DFT-HSE06 run on Hf5Zr3N8O4 [Imm2, #44] finished: excess enthalpy over a mechanical mixture of I4/mmm Hf2N2O and I4/mmm Zr2N2O = 0.530 meV/atom